## NbScSr2O6 [I4/m], uniaxial strain ε = +3% along [100]
DFT-PBEsol results
atomic volume: 13 Å³ per atom

## wurtzite Si0.5Ge0.5 [P63mc], uniaxial strain ε = +2.4% along [11-20]
DFT (LDA) results
atomic volume: 21 Å³ per atom